{"compound": "MgSrCa₂Si₂", "space_group": "P2₁/c, monoclinic", "method": "PW91", "remark": "doubtful: it includes the strain energy of another functional's geometry", "formation energy from the elements [eV/atom]": -0.5}
{"compound": "ReAgO₄ scheelite", "method": "PW91", "remark": "doubtful: it includes the strain energy of another functional's geometry", "formation energy from the elements [eV/atom]": -1.3, "experiment": "formation enthalpy -176 kcal/mol (298 K)"}
{"compound": "SnGe₂Si₅C₄", "space_group": "Pm, monoclinic", "method": "DFT (PBEsol)", "remark": "doubtful: it includes the strain energy of another functional's geometry", "formation energy from the elements [eV/atom]": 0.5}
{"compound": "Mo₂Te₃S", "space_group": "Cm, monoclinic", "system": "freestanding sheet, 1L nanosheet", "method": "r2SCAN+rVV10", "formation energy from the elements [eV/atom]": -0.4}
{"compound": "Al₂RuCo", "space_group": "P4/mmm, tetragonal", "method": "r2SCAN meta-GGA", "formation energy from the elements [eV/atom]": -0.6}
{"compound": "Sc₂YN₃", "space_group": "I4/mmm, tetragonal", "method": "DFT (PBEsol)", "formation energy from the elements [eV/atom]": -2.0}
{"compound": "Pt₃ZrSe₈", "system": "freestanding sheet", "method": "DFT (PBEsol)", "formation energy from the elements [eV/atom]": -0.5}
{"compound": "SnGeSi₂O₈", "space_group": "P1, triclinic", "method": "WC", "remark": "doubtful: it includes the strain energy of another functional's geometry", "formation energy from the elements [eV/atom]": -2.1}